First-principles data

We ran LAK on r²SCAN geometries on a Zn atom (neighbours O at 1.92, 1.98 and 2.14 Å; H at 1.64 Å; nearest metal Zn at 2.72 Å; 1.64 Å from the defect) at an O vacancy holding one H (charge -1; as H on metal; the missing O was bonded to 2 In, 1 Ga and 1 Zn; nearest metals In at 1.6 Å, In at 2.0 Å, Zn at 2.2 Å, Ga at 3.3 Å and Ga at 3.4 Å) in InGaZnO<sub>4</sub> in the amorphous phase (remark: such values missed their lab check; a learned potential made the glass; metals trap two of the electrons, and in HSE06 such forms are almost never as stable as charge +1; the sign means little, as η is near 1) and found that its C_Q(⁶⁷Zn) is 23.2 MHz and its quadrupolar asymmetry parameter η<sub>Q</sub> is 0.93.
We ran transition-state theory on rev-vdW-DF2//r²SCAN+rVV10 on the reaction Si-H* + TiI4 → Si-TiI3* + HI on Si(100)-(2×1), with one H on each dimer atom (1.18 nm² cell, gas at 10 Pa) (remark: this method missed its lab check on sticking probabilities; with estimated vibrations) and found that its log10(r<sub>net</sub> / s⁻¹) per site at 150 °C, competing reactions neglected is -15.9, its log10(r<sub>net</sub> / s⁻¹) per site at 250 °C, competing reactions neglected is -13.1, its log10(r<sub>net</sub> / s⁻¹) per site at 350 °C, competing reactions neglected is -11.2 and its log10(r<sub>net</sub> / s⁻¹) per site at 450 °C, competing reactions neglected is -9.8.
We ran r²SCAN on Si on Ca's site in CaF2 [Fm-3m] (remark: this charge state isn't settled) and found that its m<sub>loc</sub>(Si), q = -1, PAW-sphere projection is 0.26 μ_B and its m<sub>loc</sub>(Si), q = -3, PAW-sphere projection is 0.25 μ_B.
When one copper atom on an unsupported 1T-phase TiS<sub>2</sub> monolayer with one sulfur vacancy on the upper side is calculated with HSE06+rVV10 on r²SCAN+rVV10 geometries (remark: the same calculation in r2SCAN+rVV10 missed its lab check), the E<sub>sheet</sub> + E<sub>free</sub> atom − E<sub>sheet</sub>+atom at the most stable site is 2.87 eV, the relative energy of the permeation transition state (reference: isolated atom) is -1.53 eV, the lowest-energy-site energy with respect to an adatom on the pristine monolayer is -0.04 eV and the E<sub>TS</sub> for penetration vs. adatom on the pristine sheet is 1.31 eV.
When crystalline silicon (Fd-3m) with 7.7×10²⁰ cm⁻³ of tellurium impurities occupying 1.56% of the lattice sites (periodically repeated neutral dopants, lattice constants fixed at the undoped r2SCAN values, no SOC) is calculated with r²SCAN (remark: the same calculation in HSE06 missed its lab check), the optical mass for the same number of electrons added to the frozen bands of the undoped host is 0.369 m_0 and the unscreened plasma frequency ħω_p (rigid-band model of the undoped host, same electron density) is 2.41 eV.
We ran B3LYP-D4/C-PCM with no outer waters on [Hg(H<sub>2</sub>O)<sub>6</sub>]²⁺ in aqueous solution (octahedral structure, 2S + 1 = 1) and found that its min. Hg–water bond length is 2.402 Å and its d<sub>max</sub>(Hg–OH2) is 2.415 Å.
We ran r²SCAN on r²SCAN+rVV10 geometries on a surface O atom (bonded to 3 Hf; 3.2 Å below the adsorbate-free surface's top heavy atom; one of 2 alike) beside intact adsorbed SiMe3(NMe2) on surface-fluorinated (-111)-oriented monoclinic HfO<sub>2</sub> (fluorine areal density 18.3 nm⁻²) (adsorbed at an areal density of 0.76/nm²) (remark: the surface is metastable, as it has a lower form; a bond of the surface opens) and found that its Q<sub>Bader</sub> of O (ground state) is -1.25 e, its Q<sub>Bader</sub> of O (final state, incl. core-hole charge) is -0.76 e and its range of initial-state O 1s core-level shifts among like atoms (max − min) is 0.14 eV.
We ran PBEsol on rescaled r²SCAN geometries (VASP) on As-site N at the (111) ESF in gallium arsenide [F-43m] (charge state 0, relative to its bulk site) (remark: not checked against measurements) and found that its segregation energy in a cubic-stacked layer 1.2 Å from the fault centre towards the cation face is 0.018 eV, its site energy E<sub>site</sub> in hexagonal (ABA) stacking at a distance of 2.0 Å from the central plane of the fault in the anion-face direction is 0.002 eV and its E<sub>site</sub> (cubic stacking, 5.3 Å from the fault midplane toward the anion face) is 0.010 eV.